non-crystalline In-Zn oxide of metal composition In:Zn = 1:5, Zn atom (bonded to 4 O; 3.51 Å from the defect) at an O vacancy (charge +2; the missing O was bonded to 4 Zn; nearest metals Zn at 1.9 Å, Zn at 2.2 Å, Zn at 2.5 Å, Zn at 2.5 Å and Zn at 3.3 Å) / r2SCAN (remark: such values missed their lab check; a learned potential made the glass) / ⁶⁷Zn quadrupole coupling C_Q (eQV_zz/h) 16.6 MHz / electric-field-gradient (EFG) asymmetry η 0.09
amorphous In-Zn oxide (In:Zn = 1:2), Zn atom (bonded to 4 O at 1.93 to 2.10 Å), defect-free, quenched sample 6 / r2SCAN (remark: such values missed their lab check; a learned potential made the glass; the sign means little, as η is near 1) / ⁶⁷Zn quadrupole coupling C_Q (eQV_zz/h) 16.7 MHz / electric-field-gradient (EFG) asymmetry η 0.96
non-crystalline In–Ga–Zn oxide with [In]:[Ga]:[Zn] = 1:3:6, Zn atom (bonded to 4 O; to 5 O without the defect; 3.22 Å from the defect) at interstitial H (charge -1; as a hydroxyl; nearest metals Zn at 2.6 Å, Zn at 2.6 Å, Zn at 2.6 Å, Ga at 2.7 Å and Zn at 2.7 Å) / HSE06 on r2SCAN geometries (remark: such values missed their lab check; a learned potential made the glass; metals trap two of the electrons, and in HSE06 such forms are almost never as stable as charge +1; includes a lasting rearrangement of the glass) / ⁶⁷Zn quadrupole coupling C_Q (eQV_zz/h) 22.2 MHz
non-crystalline Ga-Zn oxide of metal composition Ga:Zn = 1:1, Zn atom (bonded to 4 O; 3.84 Å from the defect) at an O vacancy holding one H (charge -1; as H on metal; the missing O was bonded to 2 Ga and 1 Zn; nearest metals Ga at 1.4 Å, Ga at 2.0 Å, Zn at 2.0 Å, Ga at 3.3 Å and Ga at 3.5 Å) / LAK on r2SCAN geometries (remark: such values missed their lab check; a learned potential made the glass; metals trap two of the electrons; includes a lasting rearrangement of the glass) / ⁶⁷Zn quadrupole coupling C_Q (eQV_zz/h) 27.8 MHz
non-crystalline Ga-Zn oxide of metal composition Ga:Zn = 1:5, Zn atom (bonded to 4 O; 3.48 Å from the defect) at interstitial H (charge +1; as a hydroxyl; nearest metals Zn at 2.5 Å, Zn at 2.5 Å, Ga at 2.7 Å, Zn at 2.9 Å and Zn at 3.3 Å) / LAK on r2SCAN geometries (remark: such values missed their lab check; a learned potential made the glass; the sign means little, as η is near 1) / ⁶⁷Zn quadrupole coupling C_Q (eQV_zz/h) -21.6 MHz
non-crystalline Ga-Zn oxide of metal composition Ga:Zn = 1:2, Zn atom (bonded to 4 O at 1.96 to 2.08 Å), defect-free, quenched sample 4 / r2SCAN (remark: such values missed their lab check; a learned potential made the glass; the sign means little, as η is near 1) / ⁶⁷Zn quadrupole coupling C_Q (eQV_zz/h) -22.8 MHz / electric-field-gradient (EFG) asymmetry η 0.90
non-crystalline In-Zn oxide of metal composition In:Zn = 1:3, Zn atom (neighbours O at 1.95, 1.99, 2.03 and 2.05 Å; nearest metal Zn at 2.94 Å; 2.12 Å from the defect) at an O vacancy (charge +2; the missing O was bonded to 1 In and 4 Zn; nearest metals Zn at 2.0 Å, Zn at 2.1 Å, Zn at 2.3 Å, In at 2.4 Å and Zn at 3.0 Å) / r2SCAN (remark: such values missed their lab check; a learned potential made the glass; includes a lasting rearrangement of the glass) / ⁶⁷Zn quadrupole coupling C_Q (eQV_zz/h) 23.3 MHz / electric-field-gradient (EFG) asymmetry η 0.51